Calculated properties

r2SCAN run on monoclinic Ag2SiSe3 (P2_1/c), -3.6% [010] uniaxial strain finished: lowest optical phonon at the zone centre (negative if imaginary) = 20.83 cm⁻¹
SevenNet-0 (machine-learned potential) run on orthorhombic TaSi2 (tantalum disilicide) (Fddd), shear strain of +4.5% between the [100] and [001] directions finished: lowest optical phonon at the zone centre (negative if imaginary) = 93.35 cm⁻¹
LDA (VWN) run on delta-AuSn (P63/mmc) finished: density of states within about 0.2 eV of the Fermi level = 0.329 states/eV per atom, mean Fermi velocity = 11.38 10⁵ m/s
HSE06 run on hexagonal intermetallic MgRh5 (P-62m), ε_biax = +2% in the (0001) plane finished: theoretical band gap = 0.0 eV
WC run on HfHgSe2 (P3m1) (remark: doubtful) finished: hole mass (harmonic mean over directions) = 0.845 m_e
r2SCAN run on Pt2Cd (P-3m1), on the lattice of Pt2Ag finished: resistivity times mean free path, ρλ (in the basal plane) = 6.671 10⁻¹⁶ Ω m², resistivity times mean free path, ρλ (along c) = 18.34 10⁻¹⁶ Ω m²
r2SCAN run on monoclinic ordered Ca2SnSe2.5S0.5 (C2) (remark: doubtful) finished: electron effective mass = 0.16 electron masses
optB86b-vdW run on orthorhombic intermetallic Nb4Ni (Fmmm), at 4 GPa finished: theoretical band gap = 0.0 eV
r²SCAN+D3(BJ) run on CuAu3F8 (C2/m) finished: hole mass (harmonic mean over directions) = 1.261 m_e, highest zone-centre vibration of the computed cell = 499.4 cm⁻¹
r2SCAN run on KMgCuS2 (P2/c) finished: lattice constant a = 7.121 Å, lattice constant b = 5.381 Å, lattice constant c = 6.437 Å, density = 2.687 g/cm³, mean distance to the nearest neighbour = 2.430 Å, β of the conventional cell = 106.8 °
r2SCAN run on monoclinic Ga4NP2As (Cm), ε_biax = +2.4% in the (001) plane finished: volume = 19 Å³ per atom
N12 run on LiNbOsSn (F-43m) finished: formation energy = -0.4 eV per atom
PBEsol run on cubic Y2Rh6BC (Fm-3m) finished: bulk modulus = 211 GPa
r2SCAN run on triclinic In2LuAlSe4S2 (P1) finished: hole mass (harmonic mean over directions) = 0.737 m_e, highest zone-centre vibration of the computed cell = 303.2 cm⁻¹, energy of mixing from In2LuAlS6 and In2LuAlSe6 in the R3 structure = 8.671 meV/atom
HSE06 run on monoclinic rubidium potassium thallium iodide Rb2KTlI4 (P2/m) (remark: without LO-TO splitting) finished: highest zone-center phonon = 101 cm⁻¹
HISS run on cubic manganese iridium cobalt germanide MnIrCoGe (F-43m), at 12 GPa finished: density of states within about 0.2 eV of the Fermi level = 0.210 states/eV per atom, spin polarisation near the Fermi level = 42.57 %, largest spin moment on one atom = 3.897 μB
optB86b-vdW run on tetragonal ordered In0.2Al0.8Sb (I-4m2) finished: theoretical smallest direct gap = 0.976 eV
PBEsol run on monoclinic intermetallic TaW2Ru (Pm) finished: bulk modulus = 290 GPa
r2SCAN run on rhombohedral ordered Sc0.625In0.375N (R-3m) (remark: without LO-TO splitting) finished: highest zone-center phonon = 650 cm⁻¹
r2SCAN run on triclinic ZnGa2STe2Se (P1), under biaxial strain of +1.6% in the (100) plane, other dimensions fixed finished: static dielectric constant = 11
PBEsol run on monoclinic sodium thallium cadmium telluride NaTlCdTe2 (C2/m) finished: lattice constant a = 17.50 Å, lattice constant b = 4.769 Å, lattice constant c = 8.853 Å, density = 6.142 g/cm³, mean distance to the nearest neighbour = 2.984 Å, β of the conventional cell = 119.4 °
HSE06 run on cubic tantalum nickel silicide TaNiSi (F-43m), at 20 GPa finished: density of states within about 0.2 eV of the Fermi level = 0.488 states/eV per atom, mean Fermi velocity = 5.316 10⁵ m/s
r2SCAN run on tetragonal intermetallic Fe3RuPt4 (I4/mmm) (remark: not the ground state) finished: volume = 14 Å³ per atom
sX-LDA run on trigonal B3PAsSb (P3m1), +0.8% [0001] uniaxial strain finished: theoretical smallest direct gap = 1.898 eV